Calculations on half-Heusler MgPdSb (gap: HSE06, wavelength: 365, period: 100, width: 30, height: 200) with Meep, on r2SCAN yield a wire-grid extinction ratio at 365 nm of 51.4 dB and a wire-grid transmittance at 365 nm of 55 %.

Calculations on Fe5Ir3 [R-3m, No. 166] with Meep, on r2SCAN yield a wire-grid extinction ratio at 365 nm of 32.5 dB and a wire-grid transmittance at 365 nm of 68 %.

Calculations on bcc iron [Im-3m, No. 229] with Meep, on r2SCAN yield a wire-grid extinction ratio at 365 nm of 38.2 dB and a wire-grid transmittance at 365 nm of 64 %.

With Meep, on r2SCAN, we obtain for Sm2Ho3Si4 [P2_1/c, No. 14] a wire-grid extinction ratio at 365 nm of 25.8 dB and a wire-grid transmittance at 365 nm of 65 %.

With Meep, on r2SCAN, we obtain for silicon ditelluride [R-3m, No. 166] a wire-grid extinction ratio at 365 nm of 33.2 dB and a wire-grid transmittance at 365 nm of 63 %.

Calculations on Hf3BN2 [Immm, No. 71] with Meep, on r2SCAN yield a wire-grid extinction ratio at 365 nm of 17.4 dB and a wire-grid transmittance at 365 nm of 68 %.

With Meep, on r2SCAN+D4 with the gap of HSE06, we obtain for Sb2TeS5 [Cmcm, No. 63] a wire-grid extinction ratio at 365 nm of 27.4 dB and a wire-grid transmittance at 365 nm of 66 %.

Calculations on CuZnGaSe3 [Cm, No. 8] with Meep, on r2SCAN+rVV10 with the gap of HSE06 yield a wire-grid extinction ratio at 365 nm of 11.2 dB and a wire-grid transmittance at 365 nm of 79 %.